bare (001) surface of C54-TiSi2, surface Ti atom (bonded to 8 Si, and to F of the adsorbate; level with the adsorbate-free surface's top heavy atom; one of 3 alike) beside intact adsorbed hexafluorobutadiene, coverage 0.64 per nm²
functional: RPBE ΔSCF on r2SCAN+rVV10 geometries
remark: its lab check passed, but had no case like this; the thin slab distorts; the surface is metastable, as it has a lower form; its calibration, in a metal, may not carry over; at best metastable, as a reacted form is lower
core-level Ti 2p3/2 binding energy (from the Fermi level, calibrated to one measured line): 453.90 eV

clean (100) surface of TiN, surface Ti atom (bonded to 5 N, and to N of the adsorbate; 0.1 Å below the adsorbate-free surface's top heavy atom) beside intact adsorbed HNMe2, coverage 0.86 per nm²
functional: r2SCAN ΔSCF on r2SCAN+rVV10 geometries
remark: its lab check passed, but had no case like this; its calibration, in a metal, may not carry over
core-level Ti 2p3/2 binding energy (from the Fermi level, calibrated to one measured line): 454.89 eV